Simulation summary

When the (10-10) surface of Sc3RhCu2 [P-3m1] (11.8 Å film) is calculated with PBEsol, the work function is 3.42 eV.
When In6AlGaPtO8 [F-43m] is calculated with SevenNet-l3i5 (machine-learned potential), the VRH shear modulus G is 34.53 GPa, the Hill Young's modulus EH is 94.51 GPa, the maximum zone-centre phonon frequency ω_max of the modelled cell is 548.1 1/cm, the In6Ga2PtO8–In6Al2PtO8 mixing energy (Fm-3m endmembers as reference) is -0.758 meV/atom, the ν (Hill average) is 0.368 and the longitudinal sound speed in the polycrystalline material is 4.841 km s⁻¹.
When a (001) slab of germanium dioxide (GeO2) (t ≈ 10 Å, outermost O atoms replaced with Te) is calculated with HSE06, the density of states N(E) averaged over approximately EF ± 0.2 eV is 0.090 states/eV per atom.
We ran MACE-MPA-0 (machine-learned potential) on Ba2CdBi2 [Cmc21] and found that its min. optical phonon freq. at Γ (imag. as negative) is 32.00 1/cm.
We ran PBEsol on tetragonal Ir2Ti2Y [I4/mmm] and found that its theoretical band gap is 0.00 eV.
We ran PBEsol on Li substituting for Zr in c-Zr3N4 [I-43d] (1 in 12) and found that its theoretical HOMO-LUMO gap is 0.000 eV.
We ran MACE-MPA-0 (machine-learned potential) on the (100) surface of Hf4AlP [I422] (13.1 Å film) and found that its surface energy σ is 2.04 J/m^2.
When the trigonal InZnMoF6 (11-20) surface [P312] (11.0 Å thick film) is calculated with HSE12s, the theoretical band gap is 3.39 eV.
When a (10-10) slab of Bi2InPd6 (thickness ≈ 13 Å, indices referred to the ordered cell, Ni substituted for the outermost Pd) is calculated with HSE06, the density of states N(E) averaged over approximately EF ± 0.2 eV is 0.266 states/eV per atom.
When an Y_Pu center in cubic Laves phase Ir2Pu (sublattice concentration 1/8) is calculated with r²SCAN, the density of states N(E) averaged over approximately EF ± 0.4 eV is 1.355 states/eV per atom, the spin polarization near EF is 61.34 %, the total spin magnetic moment of the cell is 33.54 Bohr magnetons and the largest on-site spin moment is 4.995 Bohr magnetons.
When a Zn_Al center in cubic AlCoRuTa [F-43m] (sublattice concentration 1/8) is calculated with HSE06, the ΔE_sub is 1.42 eV.
When rhombohedral MnBi2ZnO6 [R3] is calculated with PBEsol+DMFT, the maximum dynamically screened moment of a d shell in the paramagnetic state is 2.933 Bohr magnetons and the maximum equal-time d-shell moment is 3.129 Bohr magnetons.